Computed values

[DFT (PBEsol)] NbVO5 (space group Cc), nitrogen on the oxygen site (N_O) (site 3 of 5), N doping level: 3.33%: total spin magnetic moment of the cell = 1 μB, maximum spin magnetic moment on a single atom = 0.489 μB
[DFT (PBEsol)] ordered AlP0.5Sb0.375As0.125 (space group R3m), neutral antisite aluminum on the phosphorus sublattice (Al_P) (site 2 of 2), simulation box of 32 atoms (remark: doubtful: the moment doesn't fit the electron count, so bands are partly filled on this k-mesh): total spin magnetic moment of the cell = 1.559 μB, maximum spin magnetic moment on a single atom = 0.118 μB
[DFT (PBEsol)] ordered LiTa0.5Nb0.5O3 (space group R3), titanium on the niobium site (Ti_Nb), 1 out of 4: total spin magnetic moment of the cell = 0.999 μB, maximum spin magnetic moment on a single atom = 0.102 μB
[DFT (PBEsol)] ordered Ge0.25Si0.75 (space group P3m1), neutral hydrogen interstitial (H_i), simulation box of 48 atoms (remark: doubtful: the moment doesn't fit the electron count, so bands are partly filled on this k-mesh): total spin magnetic moment of the cell = 0.522 μB, maximum spin magnetic moment on a single atom = 0.007 μB
[RPBE] Mg2TiSiO6 (space group R3), neutral missing magnesium atom (v_Mg) (site 2 of 2), simulation box of 40 atoms: total spin magnetic moment of the cell = 2 μB, maximum spin magnetic moment on a single atom = 0.229 μB
[DFT (PBEsol)] PbPTe3, sulfur on the phosphorus site (S_P) in a sheet, 1 out of 6 (remark: doubtful): total spin magnetic moment of the cell = 0.500 μB, maximum spin magnetic moment on a single atom = 0.050 μB
[DFT (PBE)] β-lithium orthophosphate (space group Pmn2_1), silicon on the phosphorus site (Si_P), 1 out of 4: total spin magnetic moment of the cell = 1 μB, maximum spin magnetic moment on a single atom = 0.186 μB
[DFT (PBE)] ordered In0.75Ga0.25P0.5As0.5 (space group Pmm2), neutral missing arsenic atom (v_As) (next to 4 In), simulation box of 32 atoms (remark: doubtful: the moment doesn't fit the electron count, so bands are partly filled on this k-mesh): total spin magnetic moment of the cell = 0.592 μB, maximum spin magnetic moment on a single atom = 0.109 μB
[DFT (PBEsol)] boron subphosphide (space group R-3m), neutral missing phosphorus atom (v_P), simulation box of 28 atoms: total spin magnetic moment of the cell = 0.903 μB, maximum spin magnetic moment on a single atom = 0.217 μB
[DFT (PBE)] Ba2TiPbO6 (space group P4mm), neutral missing barium atom (v_Ba), simulation box of 30 atoms: total spin magnetic moment of the cell = 1.99 μB, maximum spin magnetic moment on a single atom = 0.176 μB
[DFT (PBE)] wolframite-type zinc tungsten oxide, nitrogen on the oxygen site (N_O) (3-fold site), N doping level: 12.5%: total spin magnetic moment of the cell = 1 μB, maximum spin magnetic moment on a single atom = 0.272 μB
[revTPSS] ordered In0.6Ga0.2Al0.2N (space group R3m), lead on the gallium site (Pb_Ga), 1 out of 4 (remark: doubtful: the moment doesn't fit the electron count, so bands are partly filled on this k-mesh): total spin magnetic moment of the cell = 0.556 μB, maximum spin magnetic moment on a single atom = 0.069 μB
[DFT (r2SCAN)] cubic strontium difluoride (space group Fm-3m), silver on the strontium site (Ag_Sr), 1 out of 8: total spin magnetic moment of the cell = 1 μB, maximum spin magnetic moment on a single atom = 0.624 μB
[DFT (PBEsol)] CoCO3 (space group R-3c), B substituting for C, 12.5% B (remark: not the ground state): total spin magnetic moment of the cell = 25 μB, maximum spin magnetic moment on a single atom = 2.538 μB
[DFT (PBEsol)] CaZn3O4 (space group Amm2), N substituting for O (next to 2 Ca and 2 Zn), 6.25% N: total spin magnetic moment of the cell = 1 μB, maximum spin magnetic moment on a single atom = 0.579 μB
[DFT (PBE)] Ga5AlN6 (space group Cm), lead on the gallium site (Pb_Ga) (site 3 of 5), 1 out of 15 (remark: doubtful): total spin magnetic moment of the cell = 0.003 μB, maximum spin magnetic moment on a single atom = 0.001 μB